Calculated properties

DFT-r2SCAN run on trigonal SnSiGe2 [P3m1, no. 156], at 4.5 GPa finished: density of states N(E) averaged over approximately E_F ± 0.2 eV = 0.063 states/eV per atom
DFT-PBEsol run on orthorhombic La2Cu2Sn [Cmmm, no. 65] finished: density of states N(E) averaged over approximately E_F ± 0.2 eV = 0.800 states/eV per atom, Hill shear modulus = 24.57 GPa, E_VRH = 65.58 GPa, orientationally averaged unscreened plasma frequency = 3.560 eV, product of resistivity and electron mean free path, averaged over directions = 15.73 10⁻¹⁶ Ω m², Voigt-Reuss-Hill Poisson ratio ν_VRH = 0.335
DFT (LDA) run on orthorhombic Ag2CdPbS2Se2 [Fmm2, no. 42], +2.4% shear strain between [100] and [010] finished: density of states N(E) averaged over approximately E_F ± 0.2 eV = 0.284 states/eV per atom, ΔE vs. the undeformed cell = 0.241 meV/atom, τ = 0.130 GPa
WC run on orthorhombic Zr2Ni2Sn [Cmmm, no. 65] finished: density of states N(E) averaged over approximately E_F ± 0.2 eV = 0.632 states/eV per atom
HISS run on trigonal Mg6Pd2Ga [P-3m1, no. 164] finished: density of states N(E) averaged over approximately E_F ± 0.2 eV = 0.238 states/eV per atom
DFT-PBEsol run on tetragonal HfTaMoRu [P4mm, no. 99] finished: density of states N(E) averaged over approximately E_F ± 0.2 eV = 0.740 states/eV per atom, average v_F = 4.056 10⁵ m/s, Hill shear modulus = 88.37 GPa, E_VRH = 234.2 GPa, C11 = 361.6 GPa, C12 = 173.4 GPa
DFT-PBEsol run on infinite-layer LaNiO2 finished: density of states N(E) averaged over approximately E_F ± 0.2 eV = 0.317 states/eV per atom, average v_F = 4.844 10⁵ m/s, spin polarisation near the Fermi level = -6.69 %, largest local spin magnetic moment μ_spin = 0.094 μ_B
DFT-PBEsol run on tetragonal LaYAgAl [P4mm, no. 99], on the lattice of LaYAgZn finished: density of states N(E) averaged over approximately E_F ± 0.2 eV = 0.799 states/eV per atom, average v_F = 2.724 10⁵ m/s, orientationally averaged unscreened plasma frequency = 3.299 eV, ω_p (basal plane) = 3.420 eV, ω_p ∥ c = 3.041 eV, product of resistivity and electron mean free path, averaged over directions = 17.72 10⁻¹⁶ Ω m²